[GGA-PBE] bismuth nickel oxide BiNiO3 [R3c, No. 161], +4.5% biaxial strain parallel to (11-20): atomic volume = 12 A^3/atom
[SevenNet-0 (machine-learned potential)] ordered In0.5Al0.5As0.5Sb0.5 [P3m1, No. 156], +1.5% biaxial strain parallel to (10-10): atomic volume = 30 A^3/atom
[GGA-PBEsol] ZrNb4TaN6 [P3m1]: atomic volume = 11 A^3/atom
[GGA-PBE] ordered Ge0.875Sn0.125 [P3m1, No. 156], +3% biaxial strain parallel to (0001): atomic volume = 27 A^3/atom